1. Hf2Ag (I4/mmm), +1.5% biaxial strain in the (001) plane: AM05 density of states within about 0.2 eV of the Fermi level 0.409 states/eV per atom, mean Fermi velocity 4.516 10⁵ m/s, energy relative to the unstrained cell 3.952 meV/atom, mean in-plane stress, positive in tension 2.043 GPa
2. NaHfAl₄ (Pm, No. 6): DFT-PBEsol density of states within about 0.2 eV of the Fermi level 0.503 states/eV per atom
3. Zr₂Si₃C₃Sn₂ (P3m1, No. 156): DFT (LDA) density of states within about 0.2 eV of the Fermi level 0.547 states/eV per atom
4. RuCo2Si6 (P-3m1), -1.5% uniaxial strain along [0001]: DFT-PBE density of states within about 0.2 eV of the Fermi level 0.367 states/eV per atom
5. LaPb₃ (Pm3̄m, No. 221): PBE+SOC (remark: doubtful) density of states within about 0.2 eV of the Fermi level 0.663 states/eV per atom, mean Fermi velocity 4.221 10⁵ m/s
6. CaGaN (P4/nmm, No. 129), (001) plane strained biaxially by +0.8%: DFT-PBEsol density of states within about 0.2 eV of the Fermi level 0.147 states/eV per atom, energy relative to the unstrained cell 0.970 meV/atom, mean in-plane stress, positive in tension 1.357 GPa
7. MoVS₂Se₂ (P3m1, No. 156), (0001) plane strained biaxially by +3%: PBE+D3(BJ) (remark: doubtful: the average over energy may be far from the value at the Fermi level itself, and can even change the other way) density of states within about 0.2 eV of the Fermi level 0.300 states/eV per atom, spin polarisation near the Fermi level -55.88 %
8. ThPb2 (P4/nmm): DFT (r2SCAN) density of states within about 0.2 eV of the Fermi level 0.611 states/eV per atom, shear modulus (Hill average) 15.92 GPa, Young's modulus (Hill average) 44.13 GPa, elastic constant C11 103.4 GPa, elastic constant C12 72.92 GPa, elastic constant C13 32.89 GPa
9. niobium(IV) selenide, two-dimensional crystal, in-plane uniaxial ε = +1.5%, ⊥ shortest lattice translation, other dimensions kept constant: GFN1-xTB (tight binding) density of states within about 0.2 eV of the Fermi level 1.597 states/eV per atom, energy relative to the unstrained cell 0.933 meV/atom, uniaxial stress, positive in tension 0.557 N/m
10. Hf₂TiCN₂ (Imm2, No. 44), (001) plane strained biaxially by +0.75%: DFT (r2SCAN) density of states within about 0.2 eV of the Fermi level 0.310 states/eV per atom, energy relative to the unstrained cell 2.166 meV/atom, mean in-plane stress, positive in tension 4.363 GPa
11. cobalt monoboride (Cmcm, No. 63): DFT-PBEsol density of states within about 0.2 eV of the Fermi level 0.349 states/eV per atom, mean Fermi velocity 3.239 10⁵ m/s
12. ordered Ta₀.₅Nb₀.₅N (P6̄m2, No. 187), (0001) plane strained biaxially by -1.2%: DFT-PBEsol density of states within about 0.2 eV of the Fermi level 0.071 states/eV per atom, energy relative to the unstrained cell 8.293 meV/atom, mean in-plane stress, positive in tension -10.08 GPa
13. LiPd2Sn (Fm-3m): optB88-vdW density of states within about 0.2 eV of the Fermi level 0.408 states/eV per atom, mean Fermi velocity 8.532 10⁵ m/s
14. Ga2TeS (P4/mmm): PW91 (remark: doubtful) density of states within about 0.2 eV of the Fermi level 0.398 states/eV per atom, mean Fermi velocity 6.918 10⁵ m/s
15. Be₄PdZn (F4̄3m, No. 216), using the Be₄CuZn cell parameters: PW91 density of states within about 0.2 eV of the Fermi level 0.166 states/eV per atom
16. Sr₂FeCuO₆ (Fm3̄m, No. 225): DFT-PBE density of states within about 0.2 eV of the Fermi level 0.428 states/eV per atom, spin polarisation near the Fermi level -36.61 %, largest spin moment on one atom 2.374 μB
17. PtNiGe₂ (Pmn2₁, No. 31), uniaxially strained by -1% along [010]: DFT-PBEsol density of states within about 0.2 eV of the Fermi level 0.326 states/eV per atom, energy relative to the unstrained cell 0.642 meV/atom, uniaxial stress, positive in tension -1.247 GPa
18. GeSc₂Se₂Te₂, two-dimensional crystal, in-plane εxx = εyy = +1%: rev-vdW-DF2 density of states within about 0.2 eV of the Fermi level 0.280 states/eV per atom, energy relative to the unstrained cell 1.333 meV/atom, mean in-plane stress, positive in tension 1.209 N/m
19. FeSe (P4/nmm): rev-vdW-DF2 (remark: doubtful) density of states within about 0.2 eV of the Fermi level 0.753 states/eV per atom, mean Fermi velocity 2.446 10⁵ m/s
20. calcite-type vanadium(III) borate, (0001) plane strained biaxially by +1%: DFT-PBE density of states within about 0.2 eV of the Fermi level 0.443 states/eV per atom, spin polarisation near the Fermi level 100 %, largest spin moment on one atom 1.607 μB, energy relative to the unstrained cell 2.218 meV/atom, mean in-plane stress, positive in tension 3.936 GPa
21. elemental tin (Fm3̄m, No. 225): DFT-PBEsol density of states within about 0.2 eV of the Fermi level 0.526 states/eV per atom, mean Fermi velocity 15.12 10⁵ m/s, shear modulus (Hill average) 6.17 GPa, Young's modulus (Hill average) 17.86 GPa, elastic constant C11 56.43 GPa, elastic constant C12 55.62 GPa [experiment: Sn (I41/amd): shear modulus = 18.4 GPa (cast), Young's modulus = 55 GPa (polycrystal, rolled)]
22. IrNiSi₄ (R3̄m, No. 166): DFT (r2SCAN) density of states within about 0.2 eV of the Fermi level 0.184 states/eV per atom
23. Sr2RuSnO6 (I4/m): DFT (LDA) (remark: not the ground state) density of states within about 0.2 eV of the Fermi level 0.493 states/eV per atom, spin polarisation near the Fermi level -96.78 %, largest spin moment on one atom 1.315 μB
24. marcasite-type nickel diantimonide, biaxially strained by +2.4% in the (001) plane, cell otherwise fixed: SCAN density of states within about 0.2 eV of the Fermi level 0.447 states/eV per atom
25. Hf₂Nb₂CrN₅ (I4/mmm, No. 139), (001) plane strained biaxially by +2.4%: DFT-PBEsol density of states within about 0.2 eV of the Fermi level 0.423 states/eV per atom, spin polarisation near the Fermi level 0.57 %, largest spin moment on one atom 2.524 μB, energy relative to the unstrained cell 21.40 meV/atom, mean in-plane stress, positive in tension 13.04 GPa
26. MoRuSi (F4̄3m, No. 216), using the MoCoSi cell parameters: optB88-vdW density of states within about 0.2 eV of the Fermi level 0.154 states/eV per atom, mean Fermi velocity 4.307 10⁵ m/s
27. AlWCo₄ (F4̄3m, No. 216): WC density of states within about 0.2 eV of the Fermi level 1.427 states/eV per atom, largest spin moment on one atom 0.000 μB
28. NbNiSi (F4̄3m, No. 216): DFT-PBEsol density of states within about 0.2 eV of the Fermi level 0.919 states/eV per atom, mean Fermi velocity 3.162 10⁵ m/s, shear modulus (Hill average) 77.48 GPa, Young's modulus (Hill average) 204.9 GPa, elastic constant C11 289.7 GPa, elastic constant C12 143.3 GPa
29. GdZnTl (P6₃/mmc, No. 194), biaxially strained by +1.6% in the (0001) plane, cell otherwise fixed: PBE+U (remark: doubtful) density of states within about 0.2 eV of the Fermi level 0.461 states/eV per atom, spin polarisation near the Fermi level -11.31 %
30. TiVPbS₆, two-dimensional crystal, using the TiVSnS₆ cell parameters: DFT-PBEsol density of states within about 0.2 eV of the Fermi level 0.348 states/eV per atom
31. copper(II) oxide, two-dimensional crystal: DFT (LDA) density of states within about 0.2 eV of the Fermi level 0.436 states/eV per atom
32. hcp Mg (P63/mmc): DFT-PBEsol density of states within about 0.2 eV of the Fermi level 0.436 states/eV per atom, melting point 938.5 K [experiment: melting point = 650 °C, or 923 K (>99% pure)]